AsTe in No. 225 / DFT (PBEsol) / calculated electronic band gap 0.00 eV
SnPbSi₆ in No. 160, on the lattice of SnGeSi6 / DFT (LDA) / density of electronic states g(E) within roughly 0.2 eV on either side of the Fermi level 0.074 states/eV per atom
Sc2InAlO6 in P-6m2 / DFT (PBEsol) / calculated minimum direct band gap 2.715 eV
Ti₃CN₂ in No. 12 / AM05 (remark: doubtful: it includes the strain energy of another functional's geometry) / formation enthalpy -1.54 eV/atom
Pt₅PdGe₂Si in No. 38 / rev-vdW-DF2 / density of electronic states g(E) within roughly 0.2 eV on either side of the Fermi level 0.221 states/eV per atom
Co₂Al₅ in No. 12, +2.4% biaxial strain in the (100) plane, other dimensions held / DFT (LDA) / calculated electronic band gap 0.00 eV
GeSi₂ in No. 164 / SevenNet-0 (machine-learned potential) (remark: without LO-TO splitting) / highest phonon wavenumber at q = 0 (without LO–TO splitting) 393 1/cm
L12 Fe3Pt in Pm-3m / DFT (PBE) / incompressibility 174 GPa